Ti6In2N [P-3m1], neutral O interstitial, 27-atom cell
functional: r2SCAN
maximum displacement of a host atom from its unrelaxed position: 0.253 Å

Au3In [Pm-3m], neutral N interstitial, 32-atom cell
functional: r2SCAN
maximum displacement of a host atom from its unrelaxed position: 0.328 Å

Ge7Si5C2 [R3m], neutral Ge vacancy (site 7 of 7), 42-atom cell
functional: r2SCAN
maximum displacement of a host atom from its unrelaxed position: 0.530 Å

monoclinic SrIrZnO5 [C2/c], V_O× center (site 1 of 3), 32-atom supercell
functional: r2SCAN
maximum displacement of a host atom from its unrelaxed position: 0.952 Å

monoclinic ordered In0.5Ga0.5N [Pc], H_i× center, 32-atom supercell
functional: r2SCAN
maximum displacement of a host atom from its unrelaxed position: 0.215 Å

Cs3MnH5 [I4/mcm], neutral H interstitial, 36-atom cell
functional: r2SCAN
maximum displacement of a host atom from its unrelaxed position: 0.617 Å

monoclinic MgPb3SnS5 [Cm], Mg_i× center, 30-atom supercell
functional: HSE06
maximum displacement of a host atom from its unrelaxed position: 1.845 Å

tetragonal U2IrC2 [I4/mmm], H_i× center, 25-atom supercell
functional: PBEsol
maximum displacement of a host atom from its unrelaxed position: 0.121 Å

tetragonal ScBiSe [P4/nmm], H_i× center, 24-atom supercell
functional: r2SCAN
maximum displacement of a host atom from its unrelaxed position: 0.193 Å

cubic BaCuAs [P213], O_i× center, 24-atom supercell
functional: r2SCAN
maximum displacement of a host atom from its unrelaxed position: 0.222 Å

orthorhombic Rb2LiVO4 [Cmc21], Rb_i× center, 32-atom supercell
functional: r2SCAN
maximum displacement of a host atom from its unrelaxed position: 0.982 Å

orthorhombic W2MoReS8 [Imm2], Re_W× center, 24-atom supercell
functional: r²SCAN+rVV10
remark: doubtful: the cells may differ in a second way, such as a distortion that only some of them made, so their differences needn't come from the stated change
maximum displacement of a host atom from its unrelaxed position: 0.117 Å

hexagonal Ta4VN5 [P-6m2], B_i× center, 40-atom supercell
functional: r2SCAN
maximum displacement of a host atom from its unrelaxed position: 0.135 Å

tetragonal Ca2IrPt3Si4 [P-4m2], N_i× center, 30-atom supercell
functional: r2SCAN
maximum displacement of a host atom from its unrelaxed position: 0.203 Å

hexagonal Ta6Ga5 [P63/mmc], Ga_i× center, 44-atom supercell
functional: r2SCAN
maximum displacement of a host atom from its unrelaxed position: 0.423 Å

monoclinic Tl2PbHfS4 [C2/c], S_i× center, 32-atom supercell
functional: r2SCAN
maximum displacement of a host atom from its unrelaxed position: 0.614 Å

hexagonal BaPd6Ge4 [P-6m2], Ge_i× center, 33-atom supercell
functional: r2SCAN
maximum displacement of a host atom from its unrelaxed position: 1.176 Å

trigonal BaRuSbO6 [P312], Cu_i× center, 27-atom supercell
functional: r2SCAN
maximum displacement of a host atom from its unrelaxed position: 0.205 Å

CsGdMnSe3 [Cmcm], neutral Se vacancy (next to 2 Mn), 36-atom cell
functional: PBEsol
remark: not the ground state
maximum displacement of a host atom from its unrelaxed position: 0.184 Å

ZrPS [C2/m], neutral N interstitial, 30-atom cell
functional: r2SCAN
maximum displacement of a host atom from its unrelaxed position: 0.171 Å

monoclinic Na3BS3 [C2/c], F_i× center, 28-atom supercell
functional: r2SCAN
maximum displacement of a host atom from its unrelaxed position: 0.613 Å

monoclinic Ca2Ir2InSn3 [Cm], Sn_i× center, 32-atom supercell
functional: r2SCAN
maximum displacement of a host atom from its unrelaxed position: 2.483 Å

monoclinic Na2LaYSe4 [P2/m], La_i× center, 32-atom supercell
functional: r2SCAN
maximum displacement of a host atom from its unrelaxed position: 3.785 Å

rhombohedral Mg3Ag4Al [R-3m], V_Ag× center (next to 6 Ag, 1 Al and 7 Mg), 32-atom supercell
functional: r2SCAN
maximum displacement of a host atom from its unrelaxed position: 0.120 Å